Calculated properties

## aqueous-phase reaction of HF with the cyclic silicon nitride cluster Si(OH)₂NH(SiH₂NH)₂ that breaks the Si–N bond of Si(OH)₂-NH, 1 M etchant, 3 more waters treated explicitly, associative channel
ωB97M-V/SMD//B3LYP-D4 results
remark: this method missed its lab check; the change with temperature is unreliable; ωB97M-V's Si-N barriers are far below those from measured etch rates
free energy of activation ΔG_act (80 °C, max. rise from reactants or any prior minimum): 49.0 kJ mol⁻¹
log10 k (Eyring, per bond, k in s⁻¹, 80 °C, 1 M etchant): 5.6

## non-crystalline In–Ga–Zn oxide with [In]:[Ga]:[Zn] = 4:1:1, In atom (with a share of the trapped electrons; neighbours O at 2.16, 2.23, 2.37 and 2.38 Å; nearest metal In at 2.97 Å; 3.39 Å from the defect) at interstitial H (charge -1; as a hydroxyl; nearest metals In at 2.4 Å, Zn at 2.6 Å, In at 2.8 Å, In at 2.8 Å and In at 3.1 Å)
HSE06 ΔSCF on r2SCAN geometries results
remark: not checked against measurements; a learned potential made the glass; metals trap two of the electrons, and in HSE06 such forms are almost never as stable as charge +1; includes a lasting rearrangement of the glass; without the cell's charged background, about 0.2 eV higher per unit of positive charge
ΔBE(In 3d) relative to the In mean in the defect-free film: -0.31 eV

## SiGe (F-43m) with Sn on 3.12% of the Ge sites (7.3×10²⁰ cm⁻³), ordered alloy, periodic array of neutral dopants, at the undoped r2SCAN lattice, no spin-orbit coupling
DFT-r2SCAN results
remark: not checked against measurements
root-mean-square matrix element for electron scattering by dopants, multiplied by the cell volume, at wavevector transfer 0.57 Å⁻¹ and 0.04 eV from the band edge: 12 eV Å³

## cubic AsB, H on the As site
DFT-HSE06 results
shortest H–B separation, defect charge +1: 1.21 Å
displacement of H from the lattice site in charge state +1: 0.89 Å
shortest H–B separation, defect charge 0: 1.19 Å
displacement of H from the lattice site in charge state 0: 0.97 Å
shortest H–B separation, defect charge -1: 1.19 Å
displacement of H from the lattice site in charge state -1: 0.93 Å

## RuCp2 adsorbed on bare monoclinic WO3(001), coverage 0.92 × 10¹⁴ cm⁻², molecular state
HSE06-D3//r2SCAN+rVV10 results
remark: not checked against measurements; the gap nearly closes, so it's sensitive to the cell and method
adsorbate binding energy Eb (more negative = stronger binding): -0.81 eV

## amorphous oxide of Ga and Zn in the atomic ratio 5:1, Ga atom (bonded to 4 O; 3.68 Å from the defect) at interstitial H (charge -1; as H on metal; nearest metals Ga at 1.5 Å, Ga at 2.0 Å, Ga at 3.2 Å, Zn at 3.3 Å and Ga at 3.6 Å)
DFT-r2SCAN results
remark: not checked against measurements; a learned potential made the glass; usually not the lowest form at this charge; includes a lasting rearrangement of the glass; without the cell's charged background, about 0.2 eV higher per unit of positive charge; with the core hole its sign may differ
initial-state chemical shift of the Ga 1s binding energy from its mean in the defect-free film: 0.20 eV
Ga 1s binding energy shift in the initial-state approximation, relative to the same atom without the defect: 0.03 eV

## unsupported 3-cation-layer (111) slab cleaved from ferroelectric o-HfO₂ (Pca21), polarization along c, per 45 Å² cell: 4 H₂O on each side, 1 H⁺ removed from the positive side and added to the negative side
LDA on r2SCAN+rVV10 geometries results
remark: not checked against measurements; some molecules are loosely bound and turn easily; sensitive to the arrangement of H
E_vac at the face with positive polarisation charge referenced to E_vac at the face with negative polarisation charge: 0.83 eV

## Mo₂N (I4₁/amd, #141), randomly distributed substitutional Cl on N sites, concentration 19% on the nitrogen sublattice, 6.2 per 100 sites overall
DFT-PBEsol results
remark: the perfect host distorts too; even the perfect host changes shape in PBEsol, so it may not keep this structure; a cell changed shape, which a film might not allow; not fully relaxed
density of states at the Fermi level: 0.62 states/(eV atom)

## otherwise H-capped (000-1) surface of the 4H polytype of SiC, reaction SiH2Cl* + H* → SiH2* + HCl(g) (elimination from an adsorbed fragment; the group's Cl leaves with the other site's H, and its Si atom bonds to that site) at two neighbouring top atoms (C-SiH2Cl and C-H), in-plane supercell area of 0.98 nm²
r2SCAN+rVV10 results
remark: its k-points omit Γ, so the gap may be too wide
slab ε_LUMO referenced to the vacuum level (after the step, any evolved gas removed): -1.33 eV

## SiH3(NMe2) adsorbed on fluorinated β-Ga2O3(010), with 2.9 terminal F and 8.7 bridging F per nm², coverage 0.73 per nm², intact
r2SCAN+rVV10 results
remark: the surface is metastable, as it has a lower form
surface preparation energy (distortion to the adsorption geometry): 1.42 eV
adsorbate preparation energy: 1.32 eV
adsorbate-surface interaction energy E_int at the adsorbed geometry: -4.54 eV
nonlocal vdW term of the adsorption energy: -0.48 eV

## polar orthorhombic (Pca21) Hf0.5Zr0.5O2 with Mg on 3.12% of the cation sites and compensating vacancies on 1.56% of the O sites, (111) film at 0% biaxial strain, one quasi-random Zr16Hf15MgO63 cell, uniform polarization reversal through the tetragonal structure
DFT (LDA) results
remark: not checked against measurements
ferroelectric switching barrier: 42.9 meV per formula unit
energy of the polarization-reversed state with respect to the starting state, for a fixed dopant arrangement: 9.8 meV per formula unit
c-axis spontaneous polarization, half the polarization change on switching: 51.9 μC/cm²

## Al3V (I4/mmm), interstitial C, D022 structure
DFT-r2SCAN results
remark: not checked against measurements
relative formation energy of C (most stable site = 0) under extreme Al-rich conditions, at which a native defect forms at no energy cost: 0.00 eV
relative formation energy of C (most stable site = 0) under extreme V-rich conditions, at which a native defect forms at no energy cost: 0.00 eV
formation energy relative to the most stable C site, at the midpoint of the chemical potential range: 0.00 eV

## pristine RuAl(110), Si atom (in C5H16NSi2; bonded to N and 2 C, and to Ru of the surface) of reacted SiMe3(NHSiMe3) (split into C5H16NSi2 (on Ru) and CH3 (on Ru)), at a coverage of 1.00/nm²
r2SCAN ΔSCF on r2SCAN+rVV10 geometries results
remark: its lab check passed, but had no case like this; other products may be lower
Si 2p3/2 core-level binding energy relative to EF (calibrated against one experimental peak): 99.95 eV

## the reaction Rh(chd)* + O* → Rh* + cyclo[CH(O)CH2CH2CHCHCH]* on Rh(111), chd: 1,3-cyclohexadiene
RPBE//rev-vdW-DF2 results
remark: the saddle is only one stage's, and another may be higher; DFT didn't follow the whole path
transition-state energy relative to the separately adsorbed reactants: 2.29 eV

## [Cu(C₅H₇O₂)(OH)(H₂O)₂] dissolved in water, square pyramidal, doublet, ligand bound by 2 carbonyl O; ligand, in any protonation state: acetylacetonate
ωB97M-V/SMD//B3LYP-D4 with no outer waters results
E_HOMO: -8.804 eV
LUMO level (possibly a diffuse orbital): 0.065 eV
continuum solvation free energy ΔG_solv: -136.6 kJ mol⁻¹
dipole moment: 10.25 D

## bare (111) face of copper, reaction Ru(EtCp)2 → Ru(EtCp)* + EtCp* (Ru(EtCp)2 = bis(ethylcyclopentadienyl)ruthenium) at a full inhibitor layer of iodoethane (bound by EtI → C2H5* + I*; 2.7 per nm²), less one molecule per cell,, 1.48 nm² periodic slab, gas held at 10 Pa
transition-state theory on optB88-vdW//r2SCAN+rVV10 results
remark: not checked against measurements; an unconfirmed saddle; the inhibitors move aside, over an unknown barrier; with estimated vibrations
lg(r_net / s⁻¹) per site, competing pathways excluded, T = 150 °C: -13.6
lg(r_net / s⁻¹) per site, competing pathways excluded, T = 250 °C: -11.9
lg(r_net / s⁻¹) per site, competing pathways excluded, T = 350 °C: -12.0

## gas-phase electron-impact dissociative ionization e + IrBr(CO)₃ → IrBr(CO)₂⁺ + CO + 2e
B2GP-PLYP-D3(BJ)//ωB97X-D3(BJ) results
remark: not checked against measurements
Eth (thermochemical, 0 K): 11.05 eV

## gaseous NEt, name: ethylnitrene
CCSD(T)//ωB97X-D3(BJ) results
remark: spin-contaminated
adiabatic electron affinity EA_ad: 0.21 eV

## amorphous oxide of In and Zn in the atomic ratio 1:2, Zn atom (bonded to 4 O; 3.47 Å from the defect) at interstitial H (charge -1; as a hydroxyl; nearest metals Zn at 2.5 Å, Zn at 2.5 Å, Zn at 2.7 Å, In at 2.9 Å and Zn at 3.1 Å)
LAK on r2SCAN geometries results
remark: such values missed their lab check; a learned potential made the glass; it may ionize in a larger cell; metals trap two of the electrons, and in HSE06 such forms are almost never as stable as charge +1; includes a lasting rearrangement of the glass
QCC C_Q for Zn-67: -11.8 MHz

## threefold-coordinated Si atom with one dangling bond and three N neighbours, near the interface between Si₃N₄ and the polar faces of Al₀.₂₅Ga₀.₇₅N, 1.0 Å into the amorphous Si3N4 from interface 2, the N face, (000-1), of Al0.25Ga0.75N against Si3N4, total charge 0, reaction: Si• + HF → Si-F + H
RPBE results
remark: one path at one site in one model; the released atom ends up bonded, not free; the start was held apart, and is no minimum; not checked against measurements
energy of the reaction-path starting point relative to the neutral dangling bond and HF at infinite separation: 0.03 eV

## wurtzite-type Al₀.₆₇Sc₀.₃₃N substituted with zinc on 12.5% of the cation sites and compensating nitrogen vacancies on 4.17% of the nitrogen sites, fully relaxed, single Al₂₆Sc₁₆Zn₆N₄₆ SQS
DFT-r2SCAN results
remark: the same calculation in r2SCAN+rVV10 missed its lab check
ion-clamped dielectric constant perpendicular to c: 5.23
ion-clamped dielectric constant parallel to c: 5.57

## non-crystalline In–Ga–Zn oxide with [In]:[Ga]:[Zn] = 5:1:6, Zn atom (bonded to 3 O; to 5 O without the defect; 3.32 Å from the defect) at interstitial H (charge -1; as a hydroxyl; nearest metals Zn at 2.3 Å, Zn at 2.3 Å, Zn at 2.5 Å, In at 2.6 Å and Ga at 2.7 Å)
DFT-r2SCAN results
remark: such values missed their lab check; a learned potential made the glass; it may ionize in a larger cell; metals trap two of the electrons, and in HSE06 such forms are almost never as stable as charge +1; includes a lasting rearrangement of the glass
QCC C_Q for Zn-67: 32.0 MHz
EFG asymmetry parameter η: 0.55

## organosilicate glass (SiCOH) with 25% of its bridges as Si-CH₂-Si (Si₃₂C₁₆O₄₈H₃₂ model), reaction Si-C + H2O → Si-OH + H-C of one molecule with one Si-C bond, pre-reaction complex at one representative 1.86 Å Si–C bond, attacked Si coordinated by 2 O and 2 C, leaving C by 2 H and 2 Si at 108°, 110° and 118° to that bond
r2SCAN+rVV10 results
remark: the glass is a bond-switching model
Bader charge on Si at the site of attack: 3.03 e
partial charge (Bader) on the leaving C: -1.48 e
Bader effective charge of the O atom originating from the molecule: -1.28 e
transferred-H Bader charge: 0.62 e

## reaction chain-C6* → CCCCC* + C* on Al-terminated θ-CuAl2(001), chain-C6: a chain of bare carbon atoms
RPBE//rev-vdW-DF2 results
remark: the surface itself rearranges
intrinsic activation energy of the surface step, from the adsorbed reactant: 1.50 eV